First-principles data

Q: What does HSE06-D3(BJ)//r2SCAN+rVV10 give for the reaction O-H* + Ru(dmbd)(CO)3 → O-Ru(CO)3(dmbd·H)* (Ru(dmbd)(CO)3 = tricarbonyl(2,3-dimethylbutadiene)ruthenium) at a full inhibitor layer of acetic acid (bound by AcOH + OH* → C2H3O2* + H2O; 3.4 per nm²) on amorphous SiO₂ with 4.1 OH/nm² (supercell area of 1.45 nm²) (remark: not checked against measurements; one patch of a glass that a learned potential made; the slab has a lower form)?
A: The transition-state energy (relative to the separated reactants) is 2.19 eV, the activation barrier (from the adsorbed state) is 2.97 eV and the reaction energy (from the separated reactants to the adsorbed products) is 0.40 eV.

Task: estimate the rev-vdW-DF2//r2SCAN+rVV10 result for the reaction [CHO2]* + MoCl5 → Cl* + [CHO2]MoCl4* at a full inhibitor layer of HCOOH (bound by HCOOH → CHO2* + ½ H2; 7.4 per nm²), less one molecule per cell, on bare tungsten(110) (supercell area of 1.48 nm²) (remark: not checked against measurements).
Answer: transition-state energy (relative to the separated reactants) -0.66 eV, activation barrier (from the adsorbed state) 1.10 eV and reaction energy (from the separated reactants to the adsorbed products) -1.49 eV